{"formula": "reactant complex of the gas-phase oxidative addition NbCp(CO)3 + H2O → NbHCp(OH)(CO)3", "case": "spin multiplicity 1", "xc": "ωB97X-D3(BJ)", "oxygen–hydrogen distance for the bond that the reaction cleaves [Å]": 0.97, "O-H Mayer bond order (bond broken by the reaction)": 0.96, "Nb-O internuclear distance for the bond formed in going from reactants to products [Å]": 2.37, "Nb–O Mayer BO (bond made in the reaction)": 0.33, "Nb-H internuclear distance for the bond formed in going from reactants to products [Å]": 2.91, "Nb–H Mayer BO (bond made in the reaction)": 0.03}
{"formula": "a shorted capacitor of polar (Pca21) Hf0.5Zr0.5O2 (001) between W(110) electrodes", "case": "8 cation planes thick, ordered alloy, bcc W strained to fit the film, abrupt single-domain model, polarization counted from cubic fluorite, with Ta in place of the metal of the electrode's first plane at its top interface, polarized toward the top interface", "xc": "RPBE on r²SCAN+rVV10 geometries", "remark": "not checked against measurements", "out-of-plane electric field E_film (negative if opposed to the polarization P) [MV/cm]": -0.4}
{"formula": "the reaction Ta(CH3)3Cl2* → Ta(CH3)2Cl2* + CH3* on Si-terminated TaSi2(10-12) precovered with 6.5 I per nm²", "case": "1.53 nm² cell", "xc": "optB88-vdW//rev-vdW-DF2", "remark": "the same calculation in rev-vdW-DF2 missed its lab check on clean surfaces' barriers; the surface itself rearranges; an adsorbed state may be short-lived; the layer rearranges into a higher form than its reference, and a lower one may exist; the search may have missed a lower arrangement of the layer; only an estimate, as no saddle converged", "activation barrier relative to the adsorbed reactant [eV]": 1.90}
{"formula": "amorphous mixed oxide of indium, gallium and zinc in the atomic proportions 1:3:2", "case": "Ga atom (bonded to 4 O; 3.56 Å from the defect) at interstitial H (charge +1; as a hydroxyl; nearest metals Zn at 2.3 Å, In at 2.6 Å, Ga at 2.8 Å, Zn at 2.9 Å and Ga at 2.9 Å)", "xc": "HSE06 on r²SCAN geometries", "remark": "such values missed their lab check; a learned potential made the glass; includes a lasting rearrangement of the glass", "⁷¹Ga quadrupole coupling constant (C_Q) [MHz]": 12.2}
{"formula": "Si vacancy with added 3 H near the interface of nitrided SiO2 on 4H-SiC(11-20)", "case": "2.2 Å into the 4H-SiC from interface 1", "xc": "HSE06", "remark": "one site in one model; the defect moves or rebonds away from this site; not checked against measurements", "binding energy (positive if bound) relative to 3 separate atoms of interstitial H 6.8 Å into the 4H-SiC (Fermi level at the VBM of 4H-SiC) [eV]": 4.48}
{"formula": "amorphous Ga-Zn oxide (Ga:Zn = 2:1)", "case": "O atom (bonded to 2 Ga and 1 Zn; 1.60 Å from the defect) at an O vacancy (charge 0; the missing O was bonded to 3 Ga; nearest metals Ga at 1.4 Å, Ga at 2.2 Å, Ga at 2.8 Å, Zn at 3.3 Å and Ga at 3.3 Å)", "xc": "LAK on r²SCAN geometries", "remark": "such values missed their lab check; a learned potential made the glass", "¹⁷O C_Q [MHz]": 4.81}
{"formula": "a Ga dangling bond (backed by three As) near the interface of Al2O3 on In0.5Ga0.5As(110)", "case": "1.2 Å into the In0.5Ga0.5As from interface 1, the upper (110) face of In0.5Ga0.5As against Al2O3, total charge 0, reaction: Ga-H + H2O → Ga-OH + H2", "xc": "HISS", "remark": "one path at one site in one model; not checked against measurements", "E_a,fwd [eV]": 0.89}
{"formula": "outdiffusion of atomic nitrogen at the cobalt/silicon-terminated CoSi(100) surface", "case": "1.3 at./nm² of N, subsurface-to-surface migration between the most stable sites, starting depth up to 2.15 Å", "xc": "rev-vdW-DF2 + harmonic transition-state theory", "remark": "not checked against measurements", "log10 of the rate coefficient in 1/s at 200 °C": 6.4, "log10 of the rate coefficient in 1/s at 300 °C": 7.6, "log10 of the rate coefficient in 1/s at 400 °C": 8.4}
{"formula": "HCHO* dissociation to CH2* and O* on the Mo(110) surface with 2.3 preadsorbed EtCp ligands per nm²", "case": "periodic surface cell of 1.75 square nanometres", "xc": "harmonic transition-state theory on optB88-vdW//rev-vdW-DF2", "remark": "the same calculation in rev-vdW-DF2 missed its lab check on clean surfaces' barriers; any barrier to entering the layer is left out", "log10 γ (reaction probability per gas-phase collision with the surface, no blocking by the layer, 300 °C)": 0.0}
{"formula": "cleavage of the In–P bond by aqueous OH⁻ in the In(OH)2(H2O)-PH2 cluster model of InP", "case": "6 extra explicit H2O, [etchant] = 1 M, hydrolysis pathway", "xc": "ωB97M-V/SMD//B3LYP-D4", "remark": "this method missed its lab check; the metal has fewer neighbors than in many solids, so may react far more easily than its film; the metal may hold too few waters; ωB97M-V's barriers on metals are below measured ones", "contribution of the gas-phase electronic energy to Δ‡G at T = 25 °C [kJ/mol]": 102.0, "continuum solvation contribution to the Gibbs energy of activation at 25 °C [kJ/mol]": 10.9, "zero-point energy contribution to the Gibbs free energy of activation at 25 °C [kJ/mol]": -10.5, "finite-temperature enthalpy correction to the Gibbs free energy barrier (without ZPVE) at 25 °C [kJ/mol]": 2.3, "entropic component of the activation free energy (−TΔS, 25 °C) [kJ/mol]": -5.4}
{"formula": "Ge(100)-(2×1):H with one H per dimer atom", "case": "etch step (*Ge)2GeF2 + HF(g) + HF(g) → (*Ge)GeF3 + *GeH + HF(g) (HF breaking the Ge-Ge back bond, with a second HF as the proton's relay; once the site has reacted with 1 HF), lateral cell size: 1.28 nm²", "xc": "r²SCAN+rVV10", "ΔE_ZPE, adsorbed reactant to TS [eV]": -0.16, "zero-point energy correction to the TS energy with respect to the isolated reactants [eV]": 0.00, "zero-point contribution to the pre-reaction co-adsorption energy of the two molecules [eV]": 0.16, "ΔE_ZPE (separated reactants → separated products) [eV]": 0.00}
{"formula": "Si(100)-(2×1):H with one H bonded to each Si of every dimer", "case": "band of the C-C stretch of CH3 bonded to C (mixed with the symmetric N-C stretch of CH2 bonded to C and N; the 2nd highest in wavenumber of 3 such; one mode per cell) at the reacting site after the step Si-H* + Hf(NEt2)4 → Si-Hf(NEt2)3* + HNEt2, slab model with a cell area of 1.2 nm²", "xc": "r²SCAN+rVV10", "remark": "the product may have lower forms", "harmonic vibrational wavenumber ν̃ [1/cm]": 1007, "harmonic frequency of the deuterated isotopologue (D replacing H) [1/cm]": 834}
{"formula": "the reaction BH2OC(CF3)(CHC(CF3)(O))* → hfac* + BH2* on Rh(211)", "case": "hfac: hexafluoroacetylacetonate", "xc": "r²SCAN+rVV10//rev-vdW-DF2", "remark": "the same calculation in rev-vdW-DF2 missed its lab check; a lower, chelated state may have been missed; the slab's lower magnetic state isn't used", "activation barrier relative to the adsorbed reactant [eV]": 1.34}
{"formula": "Cl-terminated Si0.5Ge0.5(100)-(2×1) (one Cl per dimer atom)", "case": "surface Si atom (bonded to Si and 3 Ge, and to N of the adsorbate; 2.8 Å below the adsorbate-free surface's top heavy atom) beside intact adsorbed NH3, adsorbate coverage of 0.82 per nm²", "xc": "r²SCAN on r²SCAN+rVV10 geometries", "remark": "one random arrangement of the alloy", "initial-state Bader charge of Si (no core hole) [e]": 0.77, "q_Bader(Si) with the core hole (hole charge included) [e]": -0.38}
{"formula": "amorphous Ga2O3", "case": "O atom (bonded to 3 Ga; 3.96 Å from the defect) at an O vacancy (charge +2; the missing O was bonded to 3 Ga; nearest metals Ga at 2.0 Å, Ga at 2.2 Å, Ga at 2.6 Å, Ga at 3.1 Å and Ga at 3.4 Å)", "xc": "LAK on r²SCAN geometries", "remark": "such values missed their lab check; a learned potential made the glass", "¹⁷O C_Q [MHz]": 4.84}
{"formula": "low-k organosilicate glass (SiCOH) with a 1:1 CH3:Si ratio (Si22C22O33H66 supercell)", "case": "reaction Si-O + CH3OH → Si-OCH3 + H-O of one molecule with one Si-O bond, avg. over 3 typical bond sites", "xc": "rev-vdW-DF2 on r²SCAN+rVV10 geometries", "remark": "barely checked against measurements; the glass is a bond-switching model; probably about 0.2 eV too low, to judge by coupled cluster on molecules", "barrier height ΔE‡ relative to the infinitely separated molecule and glass [eV]": 1.45, "E_act with respect to the molecule's most favorable state next to the bond [eV]": 1.83}
{"formula": "CH3NH2(ads) → CH3NH(ads) + H(ads) on Al/Cu-terminated η2-CuAl(001) in the b < c < a axis setting", "xc": "rev-vdW-DF2", "remark": "this method missed its lab check", "activation barrier relative to the adsorbed reactant [eV]": 0.99, "E_a,app (from the gas-phase reactant) [eV]": -0.36}
{"formula": "o-hafnia", "sg": "Pca21, No. 29", "case": "complex formed by a C dopant on an O site and a C dopant on an O site, charge +1, at a 4-fold site of O, C1 symmetry, atom: the other of the defect's two C, with 1 C, 4 Hf and 4 O as neighbours", "xc": "r2SCAN", "largest wavenumber from the one-atom partial Hessian (rest of the lattice frozen) [1/cm]": 1141, "Einstein wavenumber along the intermediate principal axis (all other atoms fixed) [1/cm]": 614, "ν̃_E (softest axis, all other atoms fixed) [1/cm]": 372}
{"formula": "organosilicate glass (SiCOH) with CH2 as a quarter of its bridges (modelled as Si32C16O48H32)", "case": "reaction Si-O + CH3OH → Si-OCH3 + H-O of one molecule with one Si-O bond, at one 1.64 Å bond picked for a low product, with the attacked Si bonded to 3 O and 1 C, and the leaving O to 2 Si at an angle of 135° to the bond", "xc": "rev-vdW-DF2 on r²SCAN+rVV10 geometries", "remark": "not checked against measurements; the glass is a bond-switching model", "reactant complex energy with respect to the isolated molecule and the empty glass [eV]": -0.39}
{"formula": "wurtzite GaN", "sg": "P63mc", "case": "Ca on Ga's site next to P on N's site, in its lowest form at each charge", "xc": "HSE06", "remark": "the pair may not be bound; not checked against measurements", "defect level E(0/-1) − E_v, hydrostatic strain with ΔV/V₀ = -1.5% [eV]": 1.101, "defect level E(0/-1) − E_v, hydrostatic strain with ΔV/V₀ = +1.5% [eV]": 1.099, "ε(0/-1) − E_VBM at +2% biaxial (001) strain [eV]": 1.144, "(0/-1) charge transition level above the VBM at +1% strain under uniaxial stress along [100], most favorable defect orientation [eV]": 1.098}
{"formula": "Fd-3m Ge_(1−x)Zn_x with x = 1.56% (6.8×10²⁰ substitutional Zn atoms per cm³)", "case": "periodic charge-neutral doping, pristine r2SCAN lattice constants, SOC not included, using the L-valley conduction band edge", "xc": "TASK on r²SCAN geometries", "remark": "the same calculation in HSE06 missed its lab check", "optical effective mass of holes m*_opt [m₀]": 0.304, "Drude plasma frequency [eV]": 2.49}
{"formula": "bare Cu(111) slab", "case": "one impact of a neutral 50 eV Ar atom, 75° off normal, 0 K slab, initial line of flight 1.76 and 1.16 Å from two Cu atoms of the top layer, depth z positive into the slab from the outermost host atom", "xc": "r²SCAN molecular dynamics", "remark": "one trajectory, not a mean", "distance from the projectile to the nearest atom at 0.8 fs [Å]": 4.02, "distance from the projectile to the nearest atom at 5 fs [Å]": 3.75, "distance from the projectile to the nearest atom at 9.2 fs [Å]": 3.58, "distance from the projectile to the nearest atom at 13.4 fs [Å]": 3.52, "distance from the projectile to the nearest atom at 17.6 fs [Å]": 3.41, "distance from the projectile to the nearest atom at 21.8 fs [Å]": 3.24}
{"formula": "h-boron nitride", "case": "B on the N site, at the measured lattice, charge +1, spin 1/2, about C1 symmetry, nucleus: B with 3 N at 1.44 to 1.46 Å, 3.83 Å from the atom with the most spin", "xc": "PBEsol on HSE06 geometries", "remark": "the state is in doubt", "a_iso(¹¹B) [MHz]": 10.4, "b(¹¹B) (A∥ = a + 2b) [MHz]": 1.94, "nuclear quadrupole coupling constant of ¹¹B [MHz]": 3.38, "spin density integrated over the atom's Voronoi cell [electrons]": 0.015}
{"formula": "hexagonal lanthana", "case": "Sc dopant on a La site, charge -1, spin 1/2, about Cs symmetry, nucleus: La with 7 O at 2.39 to 2.84 Å, 3.75 Å from the atom with the most spin, mean of 2 alike", "xc": "PBEsol on HSE06 geometries", "remark": "the cell is far too small for this state", "spin density integrated over the atom's Voronoi cell [electrons]": 0.088}
{"formula": "Ti2AlN", "sg": "P63/mmc", "case": "Cl trapped at a vacancy of Al, Cl next to 3 Ti", "xc": "r2SCAN", "remark": "not checked against measurements", "ZPE-uncorrected E_bind(Cl_i–vacancy) with attraction taken as positive [eV]": 3.72, "E_b of interstitial Cl to the vacancy (with ZPE, E_b > 0 for attraction) [eV]": 3.73}
{"formula": "an extra Zn atom in amorphous TiSi", "case": "relaxed from the largest voids, mean over sites", "xc": "RPBE on r²SCAN geometries", "remark": "the same calculation in r2SCAN missed its lab check; a learned potential made the glass; single hops understate the barrier to diffusion", "E_m of the easiest single hop [eV]": 0.88, "saddle-point energy of the lowest-barrier hop relative to bulk Zn [eV]": 1.49}
{"formula": "gas-phase formation of SiH3Cl and AlH2(CH3) from SiH2ClCH3 and AlH3 via ligand exchange", "xc": "r²SCAN-D4//ωB97X-D3(BJ)", "remark": "not checked against measurements", "ΔH_r(T = 298 K) [kJ/mol]": 6.5}
{"formula": "*Al(C2H5)3 decomposition to *Al(C2H5)2 + *C2H5 over the Al-terminated (110) facet of Al3Ta already covered by 7.2 Cl adatoms per nm²", "case": "periodic surface cell of 1.4 square nanometres", "xc": "harmonic transition-state theory on rev-vdW-DF2", "remark": "this method missed its lab check on clean surfaces' barriers; the barrier may be far too high, as the path may not begin at the reactant's lowest pose; the surface itself rearranges; counts from the reactant's rearranged layer; the top may be too high, as its layer is in a higher form than the reactant's; may include a further rebuilding of the surface; any barrier to entering the layer is left out; may be too fast, as any rise to the separated fragments isn't counted", "log10 γ (reaction probability per gas-phase collision with the surface, no blocking by the layer, 300 °C)": -5.7}
{"formula": "a-InGaZnO4", "case": "reaction Ga-O + NH3 → Ga-NH2 + H-O of one molecule with one Ga-O bond, one representative site: d(Ga–O) = 1.84 Å, attacked Ga neighbors 4 O, leaving O neighbors 2 Ga + 1 Zn, ∠Ga–O–X = 111°, 113° from this bond", "xc": "PBE0-D3(BJ) on r²SCAN+rVV10 geometries", "remark": "barely checked against measurements; a learned potential made the glass; other bonds change too; probably about 0.2 eV too low, to judge by coupled cluster on molecules; the search is unsure in glasses with a metal; the attacked bond doesn't fully break", "barrier height ΔE‡ relative to the infinitely separated molecule and glass [eV]": 2.59}
{"formula": "m-zirconium dioxide", "case": "complex formed by a Si dopant on a Zr site and a Ge dopant on a Zr site, charge -1, spin 1/2, about C1 symmetry, nucleus: Zr with 7 O at 2.05 to 2.27 Å, 3.64 Å from the atom with the most spin", "xc": "r²SCAN on HSE06 geometries", "remark": "this charge is never the stable one; the isotropic part is numerically unsure by about 3 MHz; the isotropic part lacks core polarization; in a test radical the isotropic part was over 25% off the all-electron value", "⁹¹Zr isotropic hyperfine coupling constant [MHz]": -4.53}
{"formula": "a-In-Ga-O (cation ratio In:Ga = 1:2)", "case": "O atom (bonded to 1 In and 2 Ga; 3.28 Å from the defect) at an O vacancy holding one H (charge -1; as H on metal; the missing O was bonded to 3 Ga; nearest metals Ga at 1.6 Å, Ga at 2.1 Å, Ga at 2.9 Å, In at 3.1 Å and In at 3.4 Å)", "xc": "r2SCAN", "remark": "not checked against measurements; a learned potential made the glass; metals trap two of the electrons, and in HSE06 such forms are almost never as stable as charge +1; includes a lasting rearrangement of the glass; without the cell's charged background, about 0.2 eV higher per unit of positive charge; with the core hole its sign may differ", "O 1s BE shift (initial state only) vs. mean O BE of the defect-free film [eV]": 0.43, "O 1s binding energy shift without final-state effects, relative to the same atom in the absence of the defect [eV]": 0.26}
{"formula": "gas-phase protolysis of the rhodium hexafluoroacetylacetonate Rh(hfac)(CO)2 by HCl to RhCl(CO)2 + enol Hhfac", "case": "Hhfac: hexafluoroacetylacetone (enol), hfac: hexafluoroacetylacetonate", "xc": "PW6B95-D3(BJ)//ωB97X-D3(BJ)", "remark": "the same calculation in ωB97M-V missed its lab check on transition metals' reaction enthalpies", "ΔH_r(T = 298 K) [kJ/mol]": 81.8}